compound  space group  case  functional  result
tungsten digermanide (102) surface  Pnma, orthorhombic  terminated by Ge over Ge and Ge  r²SCAN  outward displacement of the outermost Ge atoms relative to the slab centre -0.33 angstrom
sigma-Ta₂Al (100) surface  P4₂/mnm, tetragonal  terminated by Al over 2 Ta  r²SCAN  outward displacement of the outermost Al atoms relative to the slab centre 0.04 angstrom
BaPd2O3  I41/amd  (101) surface, ending in half a plane of Pd over BaO  r²SCAN  outward displacement of the outermost Pd atoms relative to the slab centre -0.04 angstrom
Ru₂O₅ (001) surface  C2/c, monoclinic  terminated by O over O and Ru  r²SCAN  outward displacement of the outermost O atoms relative to the slab centre 0.59 angstrom
Mg₅NiO₆ (101̄) surface  C2/m, monoclinic  terminated by Mg₅NiO₆ over Mg₅NiO₆  r2SCAN+U  outward displacement of the outermost O atoms relative to the slab centre 0.02 angstrom; outward displacement of the outermost Mg atoms relative to the slab centre -0.02 angstrom; outward displacement of the outermost Ni atoms relative to the slab centre -0.04 angstrom
Cu₂NiF₅ (010) surface  Cmcm, orthorhombic  terminated by 2 F over 2 Cu  r²SCAN  outward displacement of the outermost F atoms relative to the slab centre -0.05 angstrom
gudmundite (FeSbS)  -  (001) facet, terminated by Sb over S  r²SCAN  outward displacement of the outermost Sb atoms relative to the slab centre -0.06 angstrom
MoRu₃ (100) surface  Pmmn, orthorhombic  terminated by MoRu₃ over MoRu₃  r²SCAN  outward displacement of the outermost Mo atoms relative to the slab centre -0.12 angstrom; outward displacement of the outermost Ru atoms relative to the slab centre -0.07 angstrom